We ran DFT-r2SCAN on Ca5Au4Ge (space group P4/mmm) and found that its density of electronic states g(E) within roughly 0.2 eV on either side of the Fermi level is 0.559 states/eV per atom.

When the (001) facet of K2IrBr6 (space group C2/m) (11.9-Å-thick slab) is calculated with DFT (LDA), the density of electronic states g(E) within roughly 0.2 eV on either side of the Fermi level is 0.967 states/eV per atom, the spin polarization near E_F is -28.22 % and the maximum local spin moment is 0.369 Bohr magnetons.

We ran HISS on the (11-20) facet of Zr2GaC (space group R3m) (8.2-Å-thick slab) and found that its density of electronic states g(E) within roughly 0.2 eV on either side of the Fermi level is 0.482 states/eV per atom.

When the (11-20) facet of Ru5Ni2 (space group R-3m) (6.6-Å-thick slab) is calculated with DFT-HSE06, the density of electronic states g(E) within roughly 0.2 eV on either side of the Fermi level is 0.832 states/eV per atom.